Simulation summary

We ran r2SCAN on Ba2Gd2Si4O13 [C2/c, #15] and found that its formation energy from the elements is -3.37 eV atom⁻¹.